DFT results

Calculations on YSc2P3 in I4/mmm, No. 139 with DFT (PBEsol) yield a bulk modulus of 98 GPa.